amorphous La<sub>2</sub>Hf<sub>2</sub>O<sub>7</sub> network, reaction Hf-O + H2 → Hf-H + H-O of one molecule with one Hf-O bond, at one 1.98 Å bond picked for a low transition state, with the attacked Hf bonded to 6 O, and the leaving O to 1 Hf and 2 La at angles of 106° and 128° to the bond, in the product / r2SCAN+rVV10 (remark: a learned potential made the glass; other bonds change too; the attacked bond doesn't fully break) / distance from the attacked Hf to the leaving O 2.23 Å / distance from the attacked Hf to the molecule's attacking H 2.02 Å / distance from the molecule's attacking H to the transferred H 1.94 Å / distance from the leaving O to the transferred H 0.97 Å